Calculated properties

## an extra Be atom in amorphous Si3N4, charge +2, mean over cells' lowest sites
r²SCAN results
remark: a learned potential made the glass; the guest binds to a flaw of the glass in some cells
Bader charge of Be: 1.73 e
net spin moment: 0 μB